MgCd₂MoO₆ [No. 146]
functional: r2SCAN with independent particles and HSE06's gap, where absorption reaches 1 per μm
remark: by direct transitions alone, 0.24 eV above the indirect gap
photon energy at which the absorption coefficient reaches 1 μm⁻¹: 3.41 eV

BaHgS₂ [No. 36]
functional: r2SCAN with independent particles and vdW-DF-cx's gap, where absorption reaches 1 per μm
photon energy at which the absorption coefficient reaches 1 μm⁻¹: 1.20 eV